Simulation summary

With r2SCAN (on a learned potential's structures, which DFT didn't relax again where its forces were small, with any size correction from that potential's own relaxations), we obtain for CuTaTc2S4 (space group P-1) (ion: Cu, by: vacancy, directions: 3) a 3D Cu vacancy migration barrier of 0.53 eV.